DFT results

* Si(100)-(2×1), with one NH2 and one H on each dimer, and every NH2 on the same side of the row, reaction Si-H* + Hf(MeCp)2Me(OMe) → Si-Hf(MeCp)2(OMe)* + CH4 (Hf(MeCp)2Me(OMe) = methoxo(methyl)bis(methylcyclopentadienyl)hafnium), 1.18 nm² cell, gas at 10 Pa: transition-state theory on HSE06-D3(BJ)//r2SCAN+rVV10 (remark: r2SCAN+rVV10 missed its lab check on sticking probabilities; crowded by its periodic images; with estimated vibrations) log10 of the rate constant of the reaction from the adsorbed state in s⁻¹ (250 °C) -1.6
* amorphous SiO2 with 4.1 OH per nm², reaction O-H* + HfCp(NMe2)3 → O-Hf(C5H5)(NMe2)2* + HNMe2 (HfCp(NMe2)3 = (cyclopentadienyl)tris(dimethylamido)hafnium) at a full inhibitor layer of CF3COOH (bound by CF3COOH + OH* → C2O2F3* + H2O; 3.4 per nm²), less one molecule per cell,, 1.45 nm² cell, gas at 10 Pa: transition-state theory on r2SCAN+rVV10 (remark: not checked against measurements; one patch of a glass that a learned potential made; the slab has a lower form; with estimated vibrations) log10 of the net rate per site in s⁻¹, ignoring competing reactions (150 °C) 4.1, log10 of the net rate per site in s⁻¹, ignoring competing reactions (250 °C) 3.8, log10 of the net rate per site in s⁻¹, ignoring competing reactions (350 °C) 2.8